HfZrB$_{4}$(11$\bar{2}$0) surface (P6/mmm, No. 191), slab thickness = 9.4 Å by r²SCAN → specific surface energy 3.7 J m-2
VIr3 (Pm-3m), Fe substituting for V, 1 in 8 by PBEsol → density of states within about 0.4 eV of the Fermi energy 0.678 states/eV per atom, degree of spin polarisation around E$_{F}$ 4.54 %, cell spin magnetic moment 4.124 Bohr magnetons, highest spin magnetic moment among all atomic sites 2.980 Bohr magnetons
Cs$_{2}$NaAsBr$_{6}$ (Fm$\bar{3}$m, No. 225), neutral cesium vacancy, 30-atom supercell, referenced to the pure elements by r2SCAN+rVV10 (remark: doubtful: it includes the strain energy of another functional's geometry) → ΔE$_{f}$ 5.6 eV
Sn5Ge4Si3 (Cm), Bi substituting for Sn (next to 1 Ge and 3 Sn), 1 in 15 by PBEsol → substitution energy 0.6 eV
BaRh$_{2}$GaAs (I4mm, No. 107), mercury dopant on a gallium site, 1 in every 5 substituted by PET-MAD-S 1.6 (machine-learned potential) → substitution energy 1.3 eV
GeSbTe$_{3}$, 2D sheet by r2SCAN+SOC → E$_{vac}$ − E$_{F}$ 5.0 eV
TiNbCN (P$\bar{6}$m2, No. 187) by PBEsol → formation energy -1.1 eV/atom
V$_{6}$MoWMn$_{8}$ (Fmmm, No. 69) by PET-OMat-S (machine-learned potential) → atomic volume 12 Å³ per atom
Mg$_{2}$CdHgTe$_{4}$ (Amm2, No. 38), neutral magnesium vacancy, 32-atom simulation cell by HSE06 (remark: doubtful: a hybrid seldom loses a moment, so this one has probably kept a false state from its start) → computed maximum bandgap in the neighbourhood of the Fermi energy 1.398 eV, computed electronic gap between occupied and empty levels 0.000 eV, cell spin magnetic moment 0.000 Bohr magnetons, highest spin magnetic moment among all atomic sites 0.000 Bohr magnetons
cubic Cu$_{3}$N, chromium dopant on a copper site, 8.33% Cr substitution by LDA (remark: doubtful: the moment doesn't fit the electron count, so bands are partly filled on this k-mesh) → cell spin magnetic moment 3.618 Bohr magnetons, highest spin magnetic moment among all atomic sites 2.727 Bohr magnetons
L12 Pd$_{3}$Sn, ruthenium dopant on a tin site, 1 in every 8 substituted by r²SCAN → substitution energy 3.0 eV
thortveitite-type In2Ge2O7 (C2/m) by PBEsol → computed bandgap energy 2.0 eV; vs lab value: band gap 4.43 eV
MnAg$_{2}$Au$_{6}$Cu$_{2}$ (C2/m, No. 12) by HISS → computed bandgap energy 0.0 eV
Ta$_{2}$AuAl(110) surface (P4mm, No. 99), slab thickness = 8.0 Å by r²SCAN → density of states within about 0.2 eV of the Fermi energy 0.704 states/eV per atom
BaPdO$_{3}$(11$\bar{2}$0) surface (P6$_{3}$mc, No. 186), slab thickness = 8.5 Å by HISS → computed minimum vertical band gap 3.695 eV
CuTa2O6 (P-1) by rMS-RPBEl (remark: not the ground state) → highest spin magnetic moment among all atomic sites 0.678 Bohr magnetons
LiCd$_{2}$AlSe$_{4}$ (I$\bar{4}$, No. 82), nickel dopant on an aluminum site, 1 in every 5 substituted by HSE06 → substitution energy 2.8 eV
InGa$_{3}$ScAlN$_{6}$ (R3, No. 146) by r²SCAN → computed maximum bandgap in the neighbourhood of the Fermi energy 2.211 eV, computed electronic gap between occupied and empty levels 2.211 eV
MoSi2-type Au2Al (I4/mmm), (101) surface, 12.4 Å film by HSE06 (remark: doubtful: it includes the strain energy of another functional's geometry) → specific surface energy 1.2 J m-2
Pt$_{3}$Pd$_{2}$Cu(10$\bar{1}$0) surface (P$\bar{3}$m1, No. 164), slab thickness = 9.4 Å by r²SCAN → average nearest-neighbor distance 2.649 Å, distance between the top and bottom atomic planes of the slab 8.451 Å, shortest interatomic distance d$_{min}$ 2.558 Å
Ag$_{2}$Cu$_{2}$TeO$_{6}$(010) surface (C2/m, No. 12), slab thickness = 4.4 Å by HSEsol (remark: not the ground state) → magnetic moment 0.2 μB/atom
Ti$_{2}$V$_{2}$CN$_{3}$ (R$\bar{3}$m, No. 166) by MS-B86bl → density of states within about 0.4 eV of the Fermi energy 0.563 states/eV per atom
Ti$_{2}$Cr$_{2}$GaS$_{8}$ (Imm2, No. 44) by HSE06 → density of states within about 0.4 eV of the Fermi energy 0.022 states/eV per atom, degree of spin polarisation around E$_{F}$ 92.21 %, highest spin magnetic moment among all atomic sites 2.913 Bohr magnetons
CaAg$_{4}$P$_{2}$ (Cmmm, No. 65), silicon dopant on a phosphorus site, 25% Si substitution by LDA → density of states within about 0.4 eV of the Fermi energy 0.234 states/eV per atom